Computed values

[DFT-HSE06] wurtzite ZnO in P63mc, Cu on Zn's site next to interstitial H, charge +1, spin 1/2, about Cs symmetry, nucleus: Zn with 4 O at 1.96 to 1.98 Å, 3.37 Å from the atom with the most spin, mean of 2 alike: ⁶⁷Zn quadrupolar coupling constant C_Q = 5.75 MHz, η_Q = 0.38, spin-up minus spin-down electron count in the atom's Voronoi cell = 0.000 electrons, d-projected spin magnetization within the atom's PAW sphere = 0.001 electrons
[DFT-HSE06] sapphire (aluminum oxide), substitutional Cu impurity at the Al site (Cu_Al), charge +1, spin 1/2, about C1 symmetry, nucleus: O with 3 Al at 1.87 to 1.99 Å and 1 Cu at 1.92 Å, 1.92 Å from the atom with the most spin: ¹⁷O principal hyperfine coupling constant (smallest in magnitude) = -15.0 MHz, oxygen-17 hyperfine interaction tensor eigenvalue with the middle absolute value = -15.2 MHz, oxygen-17 hyperfine interaction tensor eigenvalue farthest from zero = -71.9 MHz, core-polarization contribution to the ¹⁷O isotropic hyperfine coupling constant = 15.0 MHz
[PBEsol + Boltzmann transport with a constant relaxation time] Ge3 Ti5 in No. 193, DFT-r2SCAN optimised crystal structure (remark: the same calculation in r2SCAN missed its lab check on Hall coefficients for a constant mean free path; a component's sign depends on the scattering that is assumed): initial slope dρ_H/dB of the ordinary Hall resistivity for B ∥ a at 295 K (negative if electron-like) = 0.512 ×10⁻¹⁰ m³/C, ordinary part of the weak-field Hall coefficient at 295 K for H//c (R_H < 0 if electron-like) = 10.0 ×10⁻¹⁰ m³/C, 295 K ordinary Hall coeff. (low field, avg. over directions, − for electrons, + for holes) = 3.68 ×10⁻¹⁰ m³/C
[transition-state theory on r2SCAN+rVV10] bare W(110), reaction MoCl5 → MoCl4* + Cl* at a full inhibitor layer of acetic acid (bound by AcOH → C2H3O2* + ½ H2; 7.4 per nm²), less one molecule per cell,, 1.48 nm² cell, gas at 10 Pa (remark: not checked against measurements; a product has no bond to the surface, and might desorb; each molecule is taken to wait as the bound ion; the inhibitors move aside, over an unknown barrier; with estimated vibrations): log10 of the backward rate constant (s⁻¹) at 400 °C = 5.6
[r2SCAN-D4//ωB97X-D3(BJ)] gas-phase dissociative electron attachment e⁻ + Re(O)Me → ReO⁻ + CH3 (remark: not checked against measurements): thermochemical threshold E_th(0 K) = 1.85 eV
[PBEsol ΔSCF on r2SCAN+rVV10 geometries] bare a-InGaZnO₄ surface, C atom (in C6H18N3Si; bonded to 3 H and N; C-N 1.48 Å) of reacted SiH(NMe2)3 (split into C6H18N3Si (on O and Zn) and H (on Ga)), surface concentration Γ = 0.86 nm⁻² (remark: not checked against measurements; one small patch, and a learned potential made the glass; other products may be lower): C 1s BE shift relative to C coordinated to 3 H and one N in tris(dimethylamino)silane (TDMAS) vapor = 0.62 eV
[DD-RSH-CAM] corundum-type gallium(III) oxide, substitutional Ge impurity at the Ga site (Ge_Ga): minimum Ge–O interatomic distance in charge state +1 = 1.85 Å, Ge dopant offset from the lattice site at q = +1 = 0.07 Å
[transition-state theory on optB88-vdW//r2SCAN+rVV10] amorphous Ta₂O₅ with 4.7 OH/nm², reaction C5H13O2Si* + H2 → C5H14O2Si + H* at a full inhibitor layer of trimethoxy(propyl)silane (bound by Si(nPr)(OMe)3 + H* → SiC5H13O2* + CH4O; 1.6 per nm²), surface cell area 1.27 nm², p = 10 Pa (remark: r2SCAN+rVV10 missed its lab check on layers' densities and losses; one patch of a glass that a learned potential made; the slab has a lower form): Arrhenius activation energy of the reaction from the adsorbed state at 250 °C = 2.41 eV, lg(k/s⁻¹) for the reaction starting from the adsorbed state, 250 °C = -12.0, log10 of the backward rate constant (s⁻¹) at 250 °C = 2.7, activation energy from the local Arrhenius slope for gaseous product desorption at 250 °C = 1.31 eV, log10 k_des (k_des in s⁻¹) for the gaseous product at 250 °C = 6.6, base-10 logarithm of the reactive sticking coefficient, 250 °C = -25.6
[transition-state theory on HSE06-D3(BJ)//r2SCAN+rVV10] amorphous Si₃N₄ with 4.3 NH₂ and 4.3 NH per 100 Å² of surface, reaction N-H* + HfCp2Cl2 → N-Hf(C5H5)2Cl* + HCl (HfCp2Cl2 = dichlorobis(cyclopentadienyl)hafnium), surface cell area 1.16 nm², p = 10 Pa (remark: r2SCAN+rVV10 missed its lab check on sticking probabilities; its edge-sharing tetrahedra may be unusually reactive; one patch of a glass that a learned potential made; the adsorbed and transition states count from slightly different forms of the surface; the slab has a lower form): Arrhenius activation energy of the reaction from the adsorbed state at 250 °C = 0.84 eV, lg(k/s⁻¹) for the reaction starting from the adsorbed state, 250 °C = 3.4
[ωB97M-V//r2SCAN+rVV10] CO adsorbed on hydroxylated monoclinic HfO2(-111), with 2.3 terminal OH and 2.3 bridging OH per nm², coverage 0.76 per nm², intact (remark: not checked against measurements): energy of adsorption, negative when adsorption is favorable = -0.58 eV
[B3LYP-D4/C-PCM] aqueous Si(OH)₃-C(SiH₃)₃ + HF reaction (Si-C cleavage, SiC or SiCO cluster model), 3 extra explicit H2O, [etchant] = 1 M, associative pathway (remark: this method missed its lab check; rough, as its top isn't a saddle): rise in G at 25 °C evaluated between the same two points as the ωB97M-V barrier = 116.8 kJ/mol
[r2SCAN ΔSCF on r2SCAN+rVV10 geometries] low-cristobalite SiO₂ (101) facet terminated by single silanols at 4.9/nm², N atom (in C6H20HfN3O3Zr; bonded to 2 C and Hf; accepting an H bond from O; one of 3 alike) of the adsorbed product of the step Zr-O-H* + Hf(NMe2)4 → Zr-O-Hf(NMe2)3* + HNMe2 (earlier: ZrCl4 binds at O-H and loses Cl as HCl, then H2O replaces the grafted group's Cl with OH, releasing HCl (three times)), surface concentration Γ = 0.61 nm⁻² (remark: not checked against measurements; the product may have lower forms): N 1s core-level shift with respect to N bound to 2 C and Hf in gas-phase Hf(NMe2)4 = 0.03 eV, initial-state contribution to ΔCEBE(N 1s) w.r.t. N bonded to 2 C and Hf in an isolated Hf(NMe2)4 molecule = 0.60 eV, core-hole screening contribution to the N 1s core-level shift with respect to N bound to 2 C and Hf in gas-phase TDMAH = -0.57 eV
[LAK with a full core hole on r2SCAN geometries] amorphous In-Ga-Zn oxide (In:Ga:Zn = 1:1:2), O atom (neighbours Ga at 1.82 Å (which has 4 O), Zn at 1.94 Å (4 O), In at 2.19 Å (5 O)), defect-free, quenched sample 3, rearranged to a lower form, 1 eV broadening, energy scale calibrated to ZnO's measured peak (remark: not checked against measurements; a learned potential made the glass): σ_peak of the O K-edge absorption (single peak) = 1.22 Mb
[detailed balance with unit sticking on r2SCAN+rVV10//rev-vdW-DF2] Rh(hfac)(CO)2 adsorbed on Rh(111), hfac: hexafluoroacetylacetonate (remark: the same calculation in rev-vdW-DF2 missed its lab check on binding energies; the slab's lower magnetic state isn't used): log10 of the desorption rate constant in s⁻¹ at 200 °C = -25.9, log10 of the desorption rate constant in s⁻¹ at 300 °C = -17.9, log10 of the desorption rate constant in s⁻¹ at 400 °C = -12.4
[RPBE] HfRuP in P-62m (remark: not checked against measurements; the phonons aren't converged; the lattice has imaginary phonons at 295 K in one or more functionals): EPC constant λ = 2.09, transport electron-phonon coupling constant λ_tr along a = 2.37, c-axis transport electron–phonon coupling constant = 2.05, logarithmic mean phonon energy, ω_log = 8.91 meV
[RPBE on rescaled r2SCAN geometries] NbAs in I41md, free-standing 0.69 nm thick (100) film, 4 atomic layers, with 2.4 H atoms/nm² adsorbed in an ordered layer on the top face (remark: a slightly lower magnetic state may exist): DOS at E_F per conductor atom = 0.739 states/(eV atom)
[PBEsol ΔSCF on r2SCAN+rVV10 geometries] O-precovered Ru(0001) (0.25 ML, hcp sites, 2×2), surface Ru atom (bonded to 9 Ru, and to N of the adsorbate; 1.2 Å below the adsorbate-free surface's top heavy atom) beside the adsorbed product of the step NH3 → NH2* + H* (NH3 dissociates at a bond to H), surface concentration Γ = 0.99 nm⁻² (remark: the product may have lower forms): Ru 3d5/2 binding energy (referenced to the Fermi level, calibrated to one measured line) = 279.81 eV, Ru 3d5/2 core-level shift with respect to the substrate line = -0.18 eV
[DFT-PBEsol] wurtzite-type GaN with Sc substituting 50% of the cations in c-axis-oriented columns, stress-free Ga₂₄Sc₂₄N₄₈ supercell, coherent polarization reversal via the layered hexagonal structure (remark: the same calculation in r2SCAN+rVV10 missed its lab check; real films switch at far lower fields): forward intrinsic coercive field (maximum-slope estimate from the switching path) = 9.3 MV/cm, intrinsic coercive field from the maximum slope of the switching path, backward = 9.3 MV/cm
[transition-state theory on r2SCAN+rVV10] TiN(100) (clean surface), reaction Hf(OiPr)4 → Hf(OiPr)3* + OiPr* (Hf(OiPr)4 = tetraisopropoxohafnium), surface cell area 1.78 nm², p = 10 Pa (remark: this method missed its lab check on sticking probabilities; with estimated vibrations): lg(A/s⁻¹) for the forward reaction of the adsorbed reactant, T = 250 °C = 12.3, lg(k/s⁻¹) for the reaction starting from the adsorbed state, 250 °C = -6.1
[DFT-r2SCAN] S substituting for Al at the Σ9 (221)[1-10] symmetric tilt grain boundary in CsCl-type RuAl, area per solute atom of 0.80 nm² (remark: not checked against measurements): ΔW_sep per solute atom (Rice-Wang), solute at the most stable site of either fracture surface, negative for embrittlement = -1.52 eV, change in ideal work of separation per area, solute in its most stable free-surface site on either side = -0.30 J m-2, fracture-surface segregation energy, lowest over the sites of both surfaces, relative to substitutional solute in bulk RuAl (negative = attractive) = -2.32 eV
[ωB97M-V//r2SCAN+rVV10] NH₃ on the bare GaN(10-10) surface, non-dissociative adsorption, θ = 1.01 nm⁻² (remark: not checked against measurements): energy of adsorption, negative when adsorption is favorable = -1.60 eV
[a mean-field microkinetic model on rev-vdW-DF2 (worse than guessing on published processes)] molybdenum thermal ALD on Mo(110), precursor MoO₂Br₂, second reactant O₂, third reactant NH₃, doses: 10 Pa for 2 s then 100 Pa for 10 s then 100 Pa for 10 s, with 5 s purges (remark: this model missed its lab check; saturation is unsure, as dense layers rebuild the surface; no growth of Mo, with solid MoO2 favoured; that may be false, as this functional puts deposition too far uphill): net GPC (Mo, 100 °C) = 0.00 atoms/nm², net GPC (Mo, 200 °C) = 0.00 atoms/nm², net GPC (Mo, 300 °C) = 0.00 atoms/nm², net GPC (Mo, 400 °C) = 0.00 atoms/nm²
[DFT-HSE06] near-interface V_O in a HfO₂/SiO₂/Si(001) heterostructure, bottom Si(001)/a-SiO₂ interface #4, 0.9 Å into the a-SiO₂, site bonded to 2 Si (remark: one site in one model; one charge is only metastable; this method missed its lab check; includes rebonding): configuration coordinate displacement ΔQ for the +1/0 transition = 14.7 amu^½ Å
[r2SCAN+rVV10] Mg/Si co-substituted wurtzite AlN with cation-site fractions of 16.7% Mg and 16.7% Si, (0001) film, ε_xx = ε_yy = 0%, single SQS cell (Al₃₂Mg₈Si₈N₄₈), single ferroelectric domain (remark: not checked against measurements): piezoelectric stress constant e33 = 1.45 C m⁻², piezoelectric stress constant e31 = -0.58 C m⁻², piezoelectric stress constant e15 = -0.31 C m⁻², effective e31 of a clamped film = -1.02 C m⁻²
[DFT-r2SCAN] amorphous In₂O₃ (a-In₂O₃), O atom (bonded to 3 In at 2.08 to 2.20 Å) (the higher in coupling of 2 such), pristine, quenched model 1 (remark: such values missed their lab check; a learned potential made the glass): ¹⁷O quadrupolar coupling constant C_Q = 3.47 MHz, asymmetry parameter η of the electric field gradient tensor = 0.81
[DFT-PBEsol] otherwise H-terminated Si(001)-2×1, band of the Ge-O stretch of OH bonded to Ge (one mode per cell) at the reacting site after the step H2O(g) → OH* + H* (at the two atoms of one dimer (bare Ge and bare Ge)), computational cell 2.4 nm² in area (remark: not checked against measurements; the product may have lower forms; rough, from few k-points): per-cell infrared absorption intensity summed over x and y in the surface plane = 35 km/mol
[rev-vdW-DF2] Au(111) (clean surface), ordered monolayer of the phosphonic acid C8H19O3P (R-PO(OH)2 → RPO3H* + ½ H2, R = octyl), 4.58 × 10¹⁴ molecules/cm², 1 per cell (remark: without the herringbone reconstruction): number of gauche dihedrals in the tail chains = 0 per cell, avg. no. of bonds to substrate = 2 per molecule, average length of the bonds between the molecule's oxygen and surface gold = 2.27 Å
[CCSD(T)//PBE0-D3(BJ)] gas-phase reaction Mn(MeCp)(CO)3 + H2O → Mn(OH)(CO)3 + MeCpH (remark: not checked against measurements; the saddle lies below the separated products; the barrier from the reactants' complex may be much higher): single-step enthalpy barrier at 298 K from separated reactants = 216.9 kJ/mol
[rev-vdW-DF2] dissociation step *Si₂ → 2 *Si on the (110) facet of CoAl terminated by both Al and Co (remark: this method missed its lab check): reaction barrier measured from the adsorbed reactant = 0.47 eV
[r2SCAN+rVV10] clean Cu(110) surface after uptake of 8.4 I atoms/nm², periodic surface cell, 0.72 nm² in area (remark: a rebuilt layer, which a real surface needn't reach): average Bader charge on added I atoms coordinated to 2 Cu = -0.31 e, ⟨d(I–Cu)⟩ for added I bonded to 2 Cu = 2.581 Å
[r2SCAN+rVV10] Ti adatom on a free-standing 1H-MoTe₂ monolayer with a V_Te2 column vacancy (top and bottom Te of the same column missing), relaxed adsorption geometry: electrons lost by Ti according to Bader charge analysis = 1.06 e, Hirshfeld spin moment of Ti = 0.00 μB, net magnetic moment (spin) = 0 μB, shortest Ti–Mo distance d_min = 2.51 Å
[ωB97M-V//ωB97X-D3(BJ)] gaseous NbOCl3, name: trichlorooxoniobium: positive-ion energy change on relaxing from the neutral's geometry = -0.48 eV, E(anion, optimized) − E(anion, neutral geometry) = -0.58 eV